First-principles data

HSE06+D3 predicts that monoclinic benzene (C6H6) has an electron effective mass of 1.44 m0.
HSE06 predicts that 2H-NiSrO3 (-1.5% uniaxial deformation along [1-100]) (remark: doubtful) has an electron effective mass of 1.25 m0.
vdW-DF3-opt1 gives As3N5 [C2/c] an electron effective mass of 0.35 m0.
PBEsol gives ZnCu2Br2I2 [P1] an electron effective mass of 0.21 m0.
r2SCAN gives CsVBr6 [F-43m] (remark: doubtful) an electron effective mass of 1.87 m0.
HSE06 gives Na2H4InO4F [P4/nmm] an electron effective mass of 0.54 m0.
LDA predicts that SbOBr [P4/nmm] has an electron effective mass of 0.35 m0.
rVV10 predicts that C4H12CuN2O4 [P2_1/c] (at a pressure of 2 GPa) (remark: doubtful: two programs disagree under rVV10) has an electron effective mass of 4.12 m0.